H4PdPtRb4 (space group Cmmm) was studied in optB88-vdW, where its ΔEf equals -0.34 eV per atom.